## aqueous cleavage of the Si-N bond of Si(OSi(OH)3)(OH)2-NHSiH3 (a cluster model of nitride with silica on it) by H2PO4⁻, 3 additional explicit water molecules, 1 M etchant, associative mechanism
r2SCAN-D4/SMD//B3LYP-D4 results
remark: this method missed its lab check
Gibbs energy of the reactant complex relative to the separated reactants (25 °C): -20.3 kJ/mol
Gibbs energy of the first transition state relative to the separated reactants (Si-O forms, 25 °C): 23.1 kJ/mol
Gibbs energy of the intermediate relative to the separated reactants (adduct, 25 °C): -18.0 kJ/mol
Gibbs energy of the second transition state relative to the separated reactants (Si-N breaks, 25 °C): -8.6 kJ/mol
Gibbs energy of the product complex relative to the separated reactants (25 °C): -56.2 kJ/mol

## F⁻ attack on a SiF<sub>3</sub>-OSiH<sub>3</sub> cluster representing SiO<sub>2</sub> with Si–O bond rupture in aqueous medium, etchant 1 mol dm⁻³, 1 additional explicit solvent water, associative mechanism
PBE0-D3(BJ)/SMD//B3LYP-D4 results
remark: this method missed its lab check; with so few waters the separated reactants lie too high, so the etchant seems too reactive
Gibbs energy of the reactant complex relative to the separated reactants (25 °C): 27.7 kJ/mol
Gibbs energy of the first intermediate relative to the separated reactants (adduct, 25 °C): -46.9 kJ/mol
Gibbs energy of the second transition state relative to the separated reactants (Si-F forms and H transfer, 25 °C): 21.6 kJ/mol
Gibbs energy of the second intermediate relative to the separated reactants (adduct, 25 °C): -47.6 kJ/mol
Gibbs energy of the third transition state relative to the separated reactants (H transfer, 25 °C): 5.4 kJ/mol
Gibbs energy of the third intermediate relative to the separated reactants (adduct, 25 °C): -24.1 kJ/mol

## OH⁻-induced Si-O bond cleavage of the Si(CH<sub>2</sub>OH)(OH)<sub>2</sub>-OSiH<sub>3</sub> cluster (low-k film or silane monolayer model) in aqueous solution, 3 additional explicit water molecules, 1 M etchant, associative mechanism
r2SCAN-D4/SMD//B3LYP-D4 results
remark: this method missed its lab check
Gibbs energy of the reactant complex relative to the separated reactants (25 °C): -25.3 kJ/mol
Gibbs energy of the first transition state relative to the separated reactants (Si-O forms and H transfer, 25 °C): 24.2 kJ/mol
Gibbs energy of the intermediate relative to the separated reactants (adduct, 25 °C): -3.3 kJ/mol
Gibbs energy of the second transition state relative to the separated reactants (Si-O breaks, 25 °C): 16.5 kJ/mol
Gibbs energy of the product complex relative to the separated reactants (25 °C): -22.3 kJ/mol

## aqueous Si-Si bond oxidation reaction SiH<sub>2</sub>F-SiH<sub>3</sub> + H<sub>2</sub>SO<sub>5</sub> (cluster model of silicon), stepwise oxidation mechanism, with 3 additional explicit waters, etchant as a preformed complex at 1 M
PBE0-D3(BJ)/SMD//B3LYP-D4 results
remark: this method missed its lab check
Gibbs energy of the reactant complex relative to the separated reactants (25 °C): 27.5 kJ/mol
Gibbs energy of the first transition state relative to the separated reactants (Si-O forms and H transfer, 25 °C): 81.0 kJ/mol
Gibbs energy of the intermediate relative to the separated reactants (adduct, 25 °C): 64.7 kJ/mol
Gibbs energy of the second transition state relative to the separated reactants (Si-O forms, Si-Si breaks, O-O breaks and 2 H transfers, 25 °C): 78.1 kJ/mol
Gibbs energy of the product complex relative to the separated reactants (25 °C): -488.7 kJ/mol

## the aqueous oxidation of the Si-H bond of SiH2(SiH3)-H (a cluster model of silicon) by H2O2 with HCl, 3 further explicit waters, etchant at 1 mol/L, its parts already together, one-step oxidation
r2SCAN-D4/SMD//B3LYP-D4 results
remark: this method missed its lab check
Gibbs energy of the reactant complex relative to the separated reactants (25 °C): 30.3 kJ/mol
Gibbs energy of the transition state relative to the separated reactants (Si-O forms, H-O forms, Si-H breaks, O-O breaks and H transfer, 25 °C): 88.5 kJ/mol
Gibbs energy of the product complex relative to the separated reactants (25 °C): -401.2 kJ/mol

## the aqueous cleavage of the Ge-Si bond of GeH2(SiH3)-SiH3 (a cluster model of SiGe) by OH⁻, 1 further explicit water, etchant at 1 mol/L, direct path with no adduct
ωB97M-V/C-PCM//B3LYP-D4 results
remark: this method missed its lab check; with so few waters the separated reactants lie too high, so the etchant seems too reactive
Gibbs energy of the reactant complex relative to the separated reactants (25 °C): 32.0 kJ/mol
Gibbs energy of the first transition state relative to the separated reactants (Ge-O forms and Ge-Si breaks, 25 °C): 71.3 kJ/mol
Gibbs energy of the intermediate relative to the separated reactants (with the bond broken and a new group on the center, 25 °C): 58.1 kJ/mol
Gibbs energy of the second transition state relative to the separated reactants (H transfer, 25 °C): 80.3 kJ/mol
Gibbs energy of the product complex relative to the separated reactants (25 °C): 21.0 kJ/mol

## aqueous cleavage of the Zn-O bond of Zn(OH)(H2O)2-OIn(OH)2(H2O) (a cluster model of an oxide of In, Ga, Zn or Sn, such as IGZO or ITO) by H2O2 (keeping its O-O bond), 3 added explicit waters, c(etchant) = 1 mol/L, via initial addition of the new group to the metal
ωB97M-V/C-PCM//B3LYP-D4 results
remark: this method missed its lab check; includes the metal's uptake of water; the metal may hold too few waters; forms with a further bridge, which can be much lower, were left out
Gibbs energy of the reactant complex relative to the separated reactants (25 °C): -26.1 kJ/mol
Gibbs energy of the first transition state relative to the separated reactants (Zn-O forms, 25 °C): -15.4 kJ/mol
Gibbs energy of the first intermediate relative to the separated reactants (with the bond whole and a new group other than water on the metal, 25 °C): -22.7 kJ/mol
Gibbs energy of the second transition state relative to the separated reactants (H transfer, 25 °C): -18.7 kJ/mol
Gibbs energy of the second intermediate relative to the separated reactants (with the bond whole and a new group other than water on the metal, 25 °C): -17.8 kJ/mol
Gibbs energy of the third transition state relative to the separated reactants (Zn-O breaks, 25 °C): 6.3 kJ/mol

## the aqueous cleavage of the Si-N bond of Si(NHSiH3)2(NH2)-NHSiH3 (a cluster model of silicon nitride) by two HF, 3 further explicit waters, etchant at 1 mol/L, its parts already together, associative path
PBE0-D3(BJ)/SMD//B3LYP-D4 results
remark: this method missed its lab check
Gibbs energy of the reactant complex relative to the separated reactants (25 °C): -20.2 kJ/mol
Gibbs energy of the first transition state relative to the separated reactants (Si-F forms and H transfer, 25 °C): 22.6 kJ/mol
Gibbs energy of the first intermediate relative to the separated reactants (adduct, 25 °C): -38.4 kJ/mol
Gibbs energy of the second transition state relative to the separated reactants (2 H transfers, 25 °C): -27.8 kJ/mol
Gibbs energy of the second intermediate relative to the separated reactants (adduct, 25 °C): -40.6 kJ/mol
Gibbs energy of the third transition state relative to the separated reactants (Si-N breaks, 25 °C): -6.6 kJ/mol

## breaking of the Si-N bond by HF<sub>2</sub>⁻(aq) in SiN_x modeled as the cluster Si(OH)<sub>3</sub>-NHSiH<sub>3</sub>, 4 additional explicit water molecules, 1 M etchant, associative mechanism
LC-ωPBE-D3(BJ)/SMD//B3LYP-D4 results
remark: this method missed its lab check
Gibbs energy of the reactant complex relative to the separated reactants (25 °C): 19.4 kJ/mol
Gibbs energy of the first transition state relative to the separated reactants (Si-F forms and H transfer, 25 °C): 50.6 kJ/mol
Gibbs energy of the first intermediate relative to the separated reactants (adduct, 25 °C): 34.5 kJ/mol
Gibbs energy of the second transition state relative to the separated reactants (H transfer, 25 °C): 49.3 kJ/mol
Gibbs energy of the second intermediate relative to the separated reactants (adduct, 25 °C): 3.3 kJ/mol
Gibbs energy of the third transition state relative to the separated reactants (Si-N breaks, 25 °C): 7.7 kJ/mol

## HF attack, with H<sub>3</sub>O⁺, on the Si-Si bond of SiF<sub>2</sub>-Si in water, at an edge site of a ten-atom Si cluster capped with H that models a Si(100) surface, explicit solvation by 3 extra waters, 1 molar etchant in preassociated form, associative channel
r2SCAN-D4/SMD//B3LYP-D4 results
remark: this method missed its lab check
Gibbs energy of the reactant complex relative to the separated reactants (25 °C): 38.9 kJ/mol
Gibbs energy of the first transition state relative to the separated reactants (Si-F forms and H transfer, 25 °C): 54.5 kJ/mol
Gibbs energy of the first intermediate relative to the separated reactants (adduct, 25 °C): 52.0 kJ/mol
Gibbs energy of the second intermediate relative to the separated reactants (with the bond broken and a new group on the center, 25 °C): 94.6 kJ/mol
Gibbs energy of the third transition state relative to the separated reactants (2 H transfers, 25 °C): 91.7 kJ/mol
Gibbs energy of the product complex relative to the separated reactants (25 °C): -69.8 kJ/mol

## neutral hydrolysis in water of the Ge–O bond in the Ge silicate cluster model GeF<sub>3</sub>–OSi(OH)<sub>3</sub>, associative pathway in pure water, 3 extra explicit H2O
PBE0-D3(BJ)/SMD//B3LYP-D4 results
remark: this method missed its lab check
Gibbs energy of the reactant complex relative to the separated reactants (25 °C): 0.6 kJ/mol
Gibbs energy of the first transition state relative to the separated reactants (Ge-O forms, 25 °C): 6.9 kJ/mol
Gibbs energy of the first intermediate relative to the separated reactants (adduct, 25 °C): -30.2 kJ/mol
Gibbs energy of the second transition state relative to the separated reactants (Ge-O forms, 25 °C): -16.3 kJ/mol
Gibbs energy of the second intermediate relative to the separated reactants (adduct, 25 °C): -50.9 kJ/mol
Gibbs energy of the third transition state relative to the separated reactants (2 H transfers, 25 °C): -22.0 kJ/mol

## aqueous oxidation of the Si-H bond of Si-H at a corner of a ten-atom cage cut from silicon and capped with H, as on a (111) face (a cluster model of silicon) by H2O2 with HF, concerted oxidation pathway, 3 extra explicit waters, 1 mol L⁻¹ pre-associated etchant
ωB97M-V/C-PCM//B3LYP-D4 results
remark: this method missed its lab check
Gibbs energy of the reactant complex relative to the separated reactants (25 °C): 29.8 kJ/mol
Gibbs energy of the transition state relative to the separated reactants (Si-O forms, H-O forms, Si-H breaks, O-O breaks and 4 H transfers, 25 °C): 150.2 kJ/mol
Gibbs energy of the product complex relative to the separated reactants (25 °C): -381.3 kJ/mol

## NH<sub>3</sub>-assisted reaction of H2O with SiH<sub>2</sub>(SiH<sub>3</sub>)-H (Si cluster model) that breaks the Si–H bond in aqueous solution, 3 additional explicit water molecules, 1 M etchant, associative mechanism
ωB97M-V/SMD//B3LYP-D4 results
remark: this method missed its lab check
Gibbs energy of the reactant complex relative to the separated reactants (25 °C): 29.9 kJ/mol
Gibbs energy of the first transition state relative to the separated reactants (Si-O forms and H transfer, 25 °C): 78.7 kJ/mol
Gibbs energy of the intermediate relative to the separated reactants (adduct, 25 °C): 73.2 kJ/mol
Gibbs energy of the second transition state relative to the separated reactants (Si-N forms, Si-H breaks and H transfer, 25 °C): 92.4 kJ/mol
Gibbs energy of the product complex relative to the separated reactants (25 °C): -26.7 kJ/mol

## oxidation of the Si-Si bond in the SiGe cluster model SiF<sub>3</sub>-Si(SiH<sub>3</sub>)(GeH<sub>3</sub>)<sub>2</sub> by aqueous H<sub>2</sub>O<sub>2</sub>, stepwise oxidation mechanism, 3 additional explicit waters, etchant concentration 1 mol/L
ωB97M-V/C-PCM//B3LYP-D4 results
remark: this method missed its lab check
Gibbs energy of the reactant complex relative to the separated reactants (25 °C): 31.0 kJ/mol
Gibbs energy of the first transition state relative to the separated reactants (Si-O forms and H transfer, 25 °C): 39.0 kJ/mol
Gibbs energy of the intermediate relative to the separated reactants (adduct, 25 °C): 46.3 kJ/mol
Gibbs energy of the second transition state relative to the separated reactants (2 Si-O bonds form, Si-Si breaks, O-O breaks and H transfer, 25 °C): 76.3 kJ/mol
Gibbs energy of the product complex relative to the separated reactants (25 °C): -478.0 kJ/mol

## the aqueous cleavage of the Sc-O bond of Sc(OH)2(H2O)-OSi(OH)3 (a cluster model of a silicate of Sc) by OH⁻, 3 further explicit waters, etchant at 1 mol/L, hydrolysis
ωB97M-V/C-PCM//B3LYP-D4 results
remark: this method missed its lab check; includes the metal's uptake of water; the metal may hold too few waters; forms with a further bridge, which can be much lower, were left out
Gibbs energy of the reactant complex relative to the separated reactants (25 °C): -90.1 kJ/mol
Gibbs energy of the transition state relative to the separated reactants (Sc-O breaks, 25 °C): -42.7 kJ/mol
Gibbs energy of the product complex relative to the separated reactants (25 °C): -77.2 kJ/mol

## aqueous cleavage of the Hf-N bond of Hf(NH2)3-NHHf(NH2)3 (a cluster model of a nitrogen-rich nitride of Hf) by OH⁻, with 3 extra water molecules treated explicitly, 1 mol L⁻¹ etchant, via hydrolysis
LC-ωPBE-D3(BJ)/SMD//B3LYP-D4 results
remark: this method missed its lab check; includes the metal's uptake of water; the metal may hold too few waters; forms with a further bridge, which can be much lower, were left out
Gibbs energy of the reactant complex relative to the separated reactants (25 °C): -345.6 kJ/mol
Gibbs energy of the transition state relative to the separated reactants (Hf-N breaks, 25 °C): -290.1 kJ/mol

## splitting of the silicon model compound Si(OH)<sub>3</sub>-SiF<sub>3</sub> at the Si-Si bond by the HF<sub>2</sub>⁻ anion in water, 3 additional explicit water molecules, 1 M etchant, associative mechanism
r2SCAN-D4/SMD//B3LYP-D4 results
remark: this method missed its lab check
Gibbs energy of the reactant complex relative to the separated reactants (25 °C): -2.9 kJ/mol
Gibbs energy of the first transition state relative to the separated reactants (Si-F forms, 25 °C): 25.5 kJ/mol
Gibbs energy of the first intermediate relative to the separated reactants (adduct, 25 °C): -5.8 kJ/mol
Gibbs energy of the second transition state relative to the separated reactants (Si-Si breaks, 25 °C): 16.3 kJ/mol
Gibbs energy of the second intermediate relative to the separated reactants (with the bond broken and a new group on the center, 25 °C): -10.6 kJ/mol
Gibbs energy of the third transition state relative to the separated reactants (Si-O forms and 2 H transfers, 25 °C): -18.3 kJ/mol

## aq. Br<sub>2</sub> oxidation of SiH<sub>2</sub>(GeH<sub>3</sub>)-GeH<sub>3</sub> (Si-Ge bond, SiGe cluster model), microsolvated by 3 additional waters, 1 mol/L etchant, concerted oxidation
ωB97M-V/SMD//B3LYP-D4 results
remark: this method missed its lab check
Gibbs energy of the reactant complex relative to the separated reactants (25 °C): 43.8 kJ/mol
Gibbs energy of the transition state relative to the separated reactants (Si-O forms, Ge-Br forms, Si-Ge breaks, Br-Br breaks and H transfer, 25 °C): 105.7 kJ/mol
Gibbs energy of the product complex relative to the separated reactants (25 °C): -243.3 kJ/mol

## the aqueous cleavage of the Si-Si bond of SiF3-SiH3 (a cluster model of silicon) by NH2O⁻, 3 further explicit waters, etchant at 1 mol/L, associative path
ωB97M-V/SMD//B3LYP-D4 results
remark: this method missed its lab check
Gibbs energy of the reactant complex relative to the separated reactants (25 °C): 36.3 kJ/mol
Gibbs energy of the first intermediate relative to the separated reactants (adduct, 25 °C): -40.5 kJ/mol
Gibbs energy of the second transition state relative to the separated reactants (Si-O forms and H transfer, 25 °C): -17.9 kJ/mol
Gibbs energy of the second intermediate relative to the separated reactants (adduct, 25 °C): -66.1 kJ/mol
Gibbs energy of the third transition state relative to the separated reactants (Si-N breaks, 25 °C): -49.0 kJ/mol
Gibbs energy of the third intermediate relative to the separated reactants (adduct, 25 °C): -82.6 kJ/mol

## H<sub>3</sub>PO<sub>4</sub>-mediated Zn–Te bond scission in the ZnTe model cluster Zn(OH)(H<sub>2</sub>O)<sub>2</sub>-TeH in water, 3 added explicit waters, c(etchant) = 1 mol/L, via initial addition of the new group to the metal
ωB97M-V/SMD//B3LYP-D4 results
remark: this method missed its lab check; includes the metal's uptake of water; the metal may hold too few waters
Gibbs energy of the reactant complex relative to the separated reactants (25 °C): -38.2 kJ/mol
Gibbs energy of the first transition state relative to the separated reactants (Zn-O forms, 25 °C): -18.0 kJ/mol
Gibbs energy of the intermediate relative to the separated reactants (with the bond whole and a new group other than water on the metal, 25 °C): -54.5 kJ/mol
Gibbs energy of the second transition state relative to the separated reactants (Zn-Te breaks, 25 °C): -9.7 kJ/mol
Gibbs energy of the product complex relative to the separated reactants (25 °C): -26.8 kJ/mol

## Si-Si bond scission of the silicon model cluster Si(OH)<sub>3</sub>-Si(OH)<sub>3</sub> by F⁻ in water, 3 additional explicit water molecules, 1 M etchant, associative mechanism
ωB97M-V/SMD//B3LYP-D4 results
remark: this method missed its lab check
Gibbs energy of the reactant complex relative to the separated reactants (25 °C): 2.5 kJ/mol
Gibbs energy of the first transition state relative to the separated reactants (Si-F forms, 25 °C): 24.2 kJ/mol
Gibbs energy of the first intermediate relative to the separated reactants (adduct, 25 °C): 18.5 kJ/mol
Gibbs energy of the second transition state relative to the separated reactants (Si-Si breaks, 25 °C): 61.9 kJ/mol
Gibbs energy of the second intermediate relative to the separated reactants (with the bond broken and a new group on the center, 25 °C): 33.5 kJ/mol
Gibbs energy of the product complex relative to the separated reactants (25 °C): -121.6 kJ/mol

## hydrolysis of the Si–O bond in the SiO<sub>2</sub> cluster model Si(OSiH<sub>3</sub>)(OH)<sub>2</sub>-OSiH<sub>3</sub> by H2O in aqueous solution, in water alone, 1 additional explicit solvent water, associative mechanism
r2SCAN-D4/SMD//B3LYP-D4 results
remark: this method missed its lab check
Gibbs energy of the reactant complex relative to the separated reactants (25 °C): 8.2 kJ/mol
Gibbs energy of the first transition state relative to the separated reactants (Si-O forms and 2 H transfers, 25 °C): 100.4 kJ/mol
Gibbs energy of the intermediate relative to the separated reactants (adduct, 25 °C): 75.0 kJ/mol
Gibbs energy of the second transition state relative to the separated reactants (Si-O breaks, 25 °C): 75.9 kJ/mol
Gibbs energy of the product complex relative to the separated reactants (25 °C): 22.3 kJ/mol

## the aqueous cleavage of the Ge-O bond of GeH3-OH by HF with H3O⁺, 3 further explicit waters, etchant at 1 mol/L, its parts already together, associative path
r2SCAN-D4/SMD//B3LYP-D4 results
remark: this method missed its lab check
Gibbs energy of the reactant complex relative to the separated reactants (25 °C): 17.0 kJ/mol

## Ge–O bond cleavage by HF in the germanium silicate cluster model GeF<sub>3</sub>-OSi(OH)<sub>3</sub> in aqueous solution, 3 additional explicit water molecules, 1 M etchant, associative mechanism
ωB97M-V/SMD//B3LYP-D4 results
remark: this method missed its lab check
Gibbs energy of the reactant complex relative to the separated reactants (25 °C): 19.1 kJ/mol
Gibbs energy of the first intermediate relative to the separated reactants (adduct, 25 °C): -10.8 kJ/mol
Gibbs energy of the second transition state relative to the separated reactants (Ge-F forms and H transfer, 25 °C): -5.2 kJ/mol
Gibbs energy of the second intermediate relative to the separated reactants (adduct, 25 °C): -47.0 kJ/mol
Gibbs energy of the third intermediate relative to the separated reactants (adduct, 25 °C): -55.9 kJ/mol
Gibbs energy of the fourth transition state relative to the separated reactants (Ge-O breaks and H transfer, 25 °C): -13.7 kJ/mol